Experimentally, Th7Rh3 (P63mc) has a = 10.031, c = 6.287 Å (D102).
Task: estimate the r²SCAN+D4 result for Th7Rh3 (space group P6_3mc).
Answer: lattice constant a 9.957 Å and c-axis length 6.276 Å